compound & symmetry & functional & result \\
\hline
NaBa2NbO4(O2) & Imm2 & r²SCAN & magnetic moment 0.00 μB/atom \\
MnVF$_{5}$ & C2/m & r2SCAN+U & magnetic moment 0.00 μB/atom \\
RbNaFe2O4 & Pc & PBE & cell volume per atom 15.8 Å³ per atom \\
Cu2Hg2S3 & C2 & r²SCAN & cell volume per atom 21.9 Å³ per atom \\